{"formula": "NbMoCu₃Al₃", "sg": "Pmm2, #25", "case": "+2.4% uniaxial strain along [001], other dimensions held", "xc": "DFT-HSE06", "computed bandgap energy [eV]": 0.00}